formula	space group	functional	result
GdCr2Si2	I4/mmm	r²SCAN	resistivity–mean free path product along the worst axis 23.5 ×10⁻¹⁶ Ω m²; current spin polarization -7 %
Ca<sub>3</sub>Au<sub>2</sub>Sn<sub>3</sub>	#63	r²SCAN	resistivity–mean free path product along the worst axis 35.3 ×10⁻¹⁶ Ω m²